First-principles data

Within r2SCAN, Rh$_{3}$CoSr$_{6}$ (space group P6$_{3}$/mcm, No. 193) is found to have a density of 4.10 g/cm³, an energy above competing phases of 160 meV/atom, a cohesive energy of 3.21 eV/atom and a states at Fermi level of 0.55 per eV per atom.
Within PBEsol, Co2NiAl2 (space group I4mm) is found to have a density of 6.84 g/cm³, an energy above competing phases of 111 meV/atom and a states at Fermi level of 1.10 per eV per atom.
In$_{3}$FeCaO$_{4}$ (space group R$\bar{3}$m, No. 166) was studied in r2SCAN, where its density equals 5.38 g/cm³, its energy above competing phases equals 163 meV/atom and its cohesive energy equals 4.41 eV/atom.
Re$_{3}$WC$_{4}$ (space group P$\bar{6}$m2, No. 187) was studied in r2SCAN, where its density equals 16.28 g/cm³, its cohesive energy equals 7.54 eV/atom and its states at Fermi level equals 0.31 per eV per atom.
Ru$_{3}$Co (space group R$\bar{3}$m, No. 166) was studied in r2SCAN, where its density equals 11.60 g/cm³, its energy above competing phases equals 64 meV/atom, its cohesive energy equals 5.84 eV/atom and its states at Fermi level equals 0.87 per eV per atom.
CaAuAlO4 (space group P212121) was studied in r2SCAN, where its density equals 6.00 g/cm³ and its cohesive energy equals 5.10 eV/atom.
GaTiAsO6 (space group P-31c) was studied in r2SCAN+rVV10, where its density equals 5.68 g/cm³, its energy above competing phases equals 155 meV/atom and its cohesive energy equals 5.23 eV/atom.
Within r2SCAN+U, VTiO$_{4}$ (space group P2$_{1}$, No. 4) is found to have a density of 4.48 g/cm³ and an energy above competing phases of 9 meV/atom.
Within r2SCAN, FeCrS3 (space group R3c) is found to have a density of 3.99 g/cm³, an energy above competing phases of 78 meV/atom and a cohesive energy of 4.13 eV/atom.
Within r2SCAN, ZrFe$_{5}$O$_{8}$ (space group R3m, No. 160) is found to have a density of 5.34 g/cm³, an energy above competing phases of 100 meV/atom and a cohesive energy of 5.63 eV/atom.
CoCuF$_{3}$ (space group P$\bar{1}$, No. 2) was studied in r2SCAN+U, where its density equals 5.11 g/cm³, its energy above competing phases equals 37 meV/atom and its states at Fermi level equals 0.03 per eV per atom.
HfNiCuO$_{4}$ (space group P2/c, No. 13) was studied in r2SCAN+U, where its density equals 8.01 g/cm³ and its energy above competing phases equals 67 meV/atom.